Simulation summary

## interstitially dissolved O in the subsurface region of TiSi(210) terminated by Si and Ti, axes b < c < a, the most weakly bound atom of an adsorbed layer of 5.1 O atoms/nm² (5 per cell), with the others left on the surface, most stable site up to 2.15 Å deep
rev-vdW-DF2 results
height h of O above the top atoms of the bare surface: -1.58 Å
minimum O–Ti interatomic distance: 1.98 Å
minimum O–Si interatomic distance: 2.41 Å
nearest-neighbor O–O distance between this atom and the rest of the layer: 3.79 Å
net charge on oxygen (Bader partitioning): -1.30 e